Calculated properties

With RPBE//r2SCAN+rVV10, we obtain for the etch step Cl(g) → Cl (on the site's own Ge), with none of the surface's bonds parted, though Ge-Ge is stretched to 3.0 Å (the first reaction of Cl• near the Ge-Si dimer bond of (*Ge)2(*SiCl)GeCl) on Si$_{0.5}$Ge$_{0.5}$(100)-(2×1) surface, each dimer atom capped by one Cl (r(Ge–Cl) 2.16 Å, r(Ge–Ge) 2.44 and 2.45 Å, r(Ge–Si) 2.47 Å in the initial state, 1.22 nm² cell) (remark: not checked against measurements; one random arrangement of the alloy; without the halogen atom's spin-orbit coupling) a binding energy of the reactant on the surface before reaction (negative if bound) of -0.09 eV.
Calculations on the reaction O-Ni(C5H5)* + N2H4 → O-Ni(NHNH2)* + CpH (co-reactant's ligand exchange; following O-H* + NiCp2 → O-Ni(C5H5)* + CpH; the grafted Ni is bonded to one O of the surface) on OH-terminated α-cristobalite SiO$_2$(101), 4.9 single SiOH/nm² (1.63 nm² simulation cell) with ωB97M-V//r2SCAN+rVV10 (remark: not checked against measurements) yield a pre-reaction adsorption energy, negative when bound of -1.22 eV, an overall reaction energy, from separated reactants to separated products of 0.57 eV, a reaction energy excluding product desorption (separated reactants to adsorbed products) of 0.58 eV and an E$_{des}$ of the gaseous product of -0.01 eV.
With rev-vdW-DF2//r2SCAN+rVV10, we obtain for the ligand transfer F* + TiCl4 → Cl* + TiFCl3, which hands Cl to a top Hf atom (originally bonded to 6 F; already with 2 Cl in place of as many F) on HfF$_4$(100) (in-plane supercell area: 1.52 nm2) (remark: not checked against measurements) a binding energy of the reactant on the surface before reaction (negative if bound) of -0.52 eV.
With HSE06-D3(BJ)//r2SCAN+rVV10 with a ωB97M-V cluster correction, we obtain for the etch step (*Ge)(*GeH)2Ge(NH2) + HF(g) → (*Ge)(*GeH)GeF(NH2) + *GeH2 (HF breaking the Ge-Ge chain bond) on (110) surface of germanium with every outermost atom terminated by a single hydrogen atom (lateral cell size: 1.36 nm²) (remark: not checked against measurements) an initial-state adsorption energy E$_{ad}$ (negative for binding) of -0.57 eV and an E$_{rxn}$ (product minus isolated reactants) of 0.75 eV.